DFT results

trigonal ordered Hf₀.₅Zr₁.₅N (P-3m1) was studied in r²SCAN, where its volume equals 16.1 Å³ per atom.